Simulation summary

r2SCAN run on ScTi2N2 in Immm finished: signed spin polarisation of the current (majority +, minority −) = 0.00 %, minimum directional plasma frequency = 3.77 eV, ħω_p (largest principal component) = 4.27 eV, resistivity × mean free path (ρλ) = 12.6 10⁻¹⁶ Ω m², resistivity–mean free path product along the most favorable axis = 11.0 10⁻¹⁶ Ω m², ρλ along the worst axis = 13.8 10⁻¹⁶ Ω m²
r2SCAN+rVV10 run on trigonal Al2CS in P-3m1, temperature: 300 finished: c-axis lattice thermal conductivity at 300 K from the Boltzmann transport equation with r2SCAN = 3.80 W/m·K
r2SCAN+rVV10, with independent particles run on tetragonal AsSiTe2Ti2 in P-4m2 finished: extinction coefficient κ of the film at a wavelength of 193 nm = 2.07, film refractive index at 193 nm = 1.57, thickness giving an optical density (OD) of 3 at a wavelength of 193 nm = 52 nm
r2SCAN+rVV10 run on hexagonal Li8O6Si in P6_3cm finished: net magnetization = 0.00 μ_B/atom
r2SCAN run on tetragonal Nb2Ta3 in I4/mmm, O interstitial (O(i)) finished: binding energy for single-O insertion = 4.59 eV, volume occupied by a single inserted O atom = 6.6 Å3, difference in total cell magnetic moment (with minus without one interstitial O atom) = 0.00 μB
r2SCAN, harmonic run on monoclinic B3InO6 in C2 finished: lowest Γ-point optical phonon frequency (r2SCAN, negative if imaginary) = 138 cm-1, maximum Γ-point phonon frequency ω_max (r²SCAN, no non-analytic term correction) = 1527 cm-1, minimum r2SCAN phonon frequency at cell-doubling zone-boundary points (negative if imaginary) = 15 cm-1, r2SCAN imaginary soft-mode frequency (most negative value, 0 if none) = 0 cm-1, maximum phonon energy ħω_max (r²SCAN) = 1576 cm-1, r2SCAN phonon frequency averaged over all modes = 622 cm-1
r2SCAN run on 1T-NbTe2 in P-3m1 finished: signed spin polarisation of the current (majority +, minority −) = 0.00 %, minimum directional plasma frequency = 2.84 eV, ħω_p (largest principal component) = 4.32 eV, resistivity × mean free path (ρλ) = 16.0 10⁻¹⁶ Ω m², resistivity–mean free path product along the most favorable axis = 13.3 10⁻¹⁶ Ω m², ρλ along the worst axis = 27.3 10⁻¹⁶ Ω m²
r2SCAN with the coupling to phonons run on orthorhombic AsS4Y5 in Immm finished: r2SCAN Sommerfeld coefficient = 15.02 mJ/(mol K²)
r2SCAN with the gap of HSE06, with independent particles run on Sn2O3 in R-3 finished: extinction coefficient κ of the film at a wavelength of 365 nm = 0.02, film refractive index at 365 nm = 2.40
TASK run on tetragonal Al2GeMgN4 in I-42m finished: computed energy gap = 4.84 eV
HSE06 run on tetragonal GeP4SiZn2 in I-4, temperature: 300 finished: largest principal value of the lattice thermal conductivity tensor at 300 K (HSE06, phonon BTE) = 30.47 W/m·K, average isotopically pure lattice thermal conductivity at 300 K (BTE, HSE06) = 31.39 W/m·K, HSE06-BTE ratio of four-phonon to total scattering for heat-conducting modes at T = 300 K = 6.0 %, κ-weighted median phonon MFP (HSE06, BTE, 300 K) = 654.7 nm, HSE06 lattice thermal conductivity in the a direction at 300 K from the phonon BTE = 30.47 W/m·K, HSE06 phonon thermal conductivity in the b direction at 300 K from Boltzmann transport theory = 30.47 W/m·K
Boltzmann equation in r2SCAN run on tetragonal Ga2MoO6 in P4_2/mnm finished: off-diagonal fraction κOD/κL at 300 K (BTE, r2SCAN) = 21.28 %, r2SCAN Boltzmann-transport lattice thermal conductivity anisotropy (highest/lowest direction) at 300 K = 1.16, minimum over directions of the lattice thermal conductivity κl at 300 K from r2SCAN Boltzmann transport = 4.21 W/m·K, average phonon linewidth-to-frequency ratio at 300 K from the Boltzmann transport equation with r2SCAN = 6.01 %, average lattice thermal conductivity at 300 K from the Boltzmann transport equation with r2SCAN = 4.67 W/m·K
Boltzmann equation in r2SCAN+rVV10 run on monoclinic MgTe3Zn2 in Cc finished: r2SCAN Boltzmann-transport lattice thermal conductivity anisotropy (highest/lowest direction) at 300 K = 1.12, smallest principal value of the lattice thermal conductivity tensor at 300 K from r²SCAN with van der Waals interactions = 11 W/m·K, average phonon linewidth-to-frequency ratio at 300 K from the Boltzmann transport equation with r2SCAN = 1.03 %, average lattice thermal conductivity at 300 K from the Boltzmann transport equation with r2SCAN = 11.58 W/m·K
r2SCAN run on hexagonal N2PbSc3 in P6_3/mmc, (10-12) slab finished: surface energy = 1.42 J m-2
r2SCAN run on Sr3Zn3In2 in Cmcm finished: density ρ = 5.14 g/cc, decomposition energy (negative if stable) = 36 meV atom⁻¹, cohesive energy (E_coh) = 2.19 eV atom⁻¹, D(EF) = 0.53 per eV per atom
a thermal average over PBEsol's bands (fitted to HSE06's) run on CsErO2 in P63/mmc finished: valence-band conductivity effective mass based on HSE06 bands = 1.523 m_e
evGW0 run on orthorhombic Ba2MgS3 in Pnma finished: computed energy gap = 4.21 eV
r2SCAN run on La2Rh4Zn3 in Cmce finished: shear modulus μ = 37 GPa, Young's modulus (Y) = 102 GPa
strained cells' levels (r2SCAN, without spin-orbit coupling) run on rhombohedral SSb2Te2 in R-3m finished: deformation potential E_def of the valence band = 5.8 eV
r2SCAN+U run on MgGaVO4 in P4122 finished: net magnetization = 0.00 μ_B/atom
HSE06 run on zinc-blende GaSb in F-43m finished: computed direct gap Eg^dir = 0.75 eV, computed band gap with SOC = 0.51 eV, density ρ = 5.50 g/cc, decomposition energy (negative if stable) = -252 meV atom⁻¹; vs measured: band gap 0.67 eV (zincblende, 300 K), band gap 0.72 eV (sphalerite), density 5.614 g/cm³ (zincblende)
AMSET without the carriers' screening of phonons (r2SCAN's bands fitted to HSE06's, with spin-orbit coupling) run on orthorhombic AgGaMg2S4 in Pmn2_1, temperature: 600, bands: hse06, carriers: holes, doping: 19 finished: AMSET thermopower at 600 K for 10¹⁹ cm⁻³ hole doping = 580 μV/K, (S²σ)_max for hole doping (AMSET, T = 600 K) = 3.3 μW/(cm K²), AMSET best-axis power factor S²σ at optimal hole doping at 600 K = 4.2 μW/(cm K²), AMSET peak σS² along the most favorable axis divided by σS² along the least favorable axis at equal p-type doping and 600 K = 2.4, peak p-type ZT at 600 K with an assumed lattice thermal conductivity = 0.18
r2SCAN run on CaLaAgF6 in P3 finished: net magnetization = 0.00 μ_B/atom
r2SCAN run on La3Ni4Ge4 in Immm finished: ω_log (r2SCAN) = 10.8 meV, London magnetic penetration depth of the defect-free crystal from r2SCAN = 80 nm, r2SCAN superconducting coherence length in the clean limit = 111 nm, superconducting gap variation over the Fermi surface (r2SCAN) = 76 %, electron–phonon coupling constant times mean square phonon energy in r2SCAN = 121 meV²